DD-r²SCAN gives iron replacing titanium (Fe_Ti) in rutile (TiO2) (net spin moment: 5 μB for charge -1, 4 μB for charge -2) (remark: depends on the cell's size; the host also self-traps holes; from an extrapolated curve; such barriers missed their lab check, and real ones can be far lower) a Marcus capture barrier (hole capture at charge -2) of 1.23 eV.